First-principles data

r2SCAN meta-GGA predicts that ScNi2B [P6222] has a V/N of 12.0 Å³/atom.

r2SCAN meta-GGA predicts that V2Fe4SnGe [P4/mmm] has a V/N of 12.8 Å³/atom.

r2SCAN+U gives NiCr2GeO6 [R3] a V/N of 9.7 Å³/atom.

r2SCAN+rVV10 predicts that Nb2Mo2Mn8InAlSn2 [P4/mmm] has a V/N of 15.8 Å³/atom.

r2SCAN+rVV10 gives B4CN4 [R-3c] a V/N of 8.9 Å³/atom.

r2SCAN meta-GGA gives K5Ga2O5(NO3) [P-62c] a V/N of 16.2 Å³/atom.

r2SCAN+rVV10 gives InSnSiSb [R3m] a V/N of 30.7 Å³/atom.

HSE06 hybrid DFT gives In5GaAl6O18 [P-31m] a V/N of 10.6 Å³/atom.

r2SCAN+rVV10 predicts that Rh2Al2Bi [I4/mmm] has a V/N of 16.9 Å³/atom.

r2SCAN meta-GGA gives Pb2ReO4 [Pbam] a V/N of 16.1 Å³/atom.

r2SCAN+rVV10 gives ZrMo2O7 [C2/c] a V/N of 11.9 Å³/atom.

r2SCAN+U predicts that Cr3W2O10 [P42nm] has a V/N of 10.5 Å³/atom.

r2SCAN meta-GGA predicts that W3SiN5 [C2/m] has a V/N of 10.6 Å³/atom.

r2SCAN meta-GGA predicts that ZrWO4 [C2/m] has a V/N of 11.9 Å³/atom.

r2SCAN+U+rVV10 gives CoSnWO6 [P2/c] a V/N of 11.2 Å³/atom.

r2SCAN meta-GGA predicts that SrCuO [P4/nmm] has a V/N of 15.6 Å³/atom.